formula & space group & system & functional & remark & substitution energy [eV] \\
\hline
La₅In₃O & #69 & Sn-on-In substitution (SnIn) (9-fold site), site fraction 1/12 & r2SCAN+rVV10 & - & -0.78 \\
CsCl-type ruthenium aluminide & - & Lu-on-Ru substitution (LuRu), site fraction 1/16 & rev-vdW-DF2 & doubtful: it includes the strain energy of another functional's geometry & 0.78 \\